Computed values

Task: estimate the mBEEF result for substitutional As on the Te site (AsTe) (site 3 of 4) in MgCd$_4$SeTe$_4$ [No. 8] (on 1 of 12 sublattice sites) (remark: doubtful: it includes the strain energy of another functional's geometry).
Answer: substitutional energy 2.04 eV

Task: estimate the DFT (r2SCAN) result for Ti$_4$Ir$_4$SiGe$_3$ [No. 6].
Answer: E$_f$ -0.85 eV/atom

Q: What does PET-OMAD-S (machine-learned potential) give for Cu$_4$SiGe [No. 74]?
A: The mean atomic volume is 12.9 Å³/atom.

Q: What does DFT (r2SCAN) give for substitutional Fe on the Cr site (FeCr) in chromium nitride (CrN) [No. 87] (on 1 of 12 sublattice sites)?
A: The length of lattice vector a is 7.501 Å, the lattice constant c is 3.104 Å, the ⟨d⟩ from the doped site to its 4 NNs is 1.864 Å and the ΔV$_{atom}$/V$_{atom}$ is -0.464 %.

Task: estimate the vdW-DF-cx result for Au substituting for Co in CoTe [P4/nmm] (1 in 16) (remark: doubtful: it includes the strain energy of another functional's geometry).
Answer: substitutional energy 0.78 eV

Task: estimate the DFT (r2SCAN) result for substitutional Pb on the As site (PbAs) in zirconium iron arsenide (Zr$_6$FeAs$_2$) [No. 189] (on 1 of 6 sublattice sites).
Answer: length of lattice vector a 7.581 Å, lattice constant c 3.577 Å, ⟨d⟩ from the doped site to its 9 NNs 3.000 Å and ΔV$_{atom}$/V$_{atom}$ 2.216 %

Q: What does DFT (r2SCAN) give for the (11-20) surface of Hf4C2AsTe [P-6m2] (3.4 Å film)?
A: The average DOS within approximately ±0.2 eV of the Fermi level is 0.537 states/eV per atom.

Q: What does r²SCAN+D3(BJ) give for In$_2$SeS$_4$ [No. 12]?
A: The E$_f$ is -0.46 eV/atom.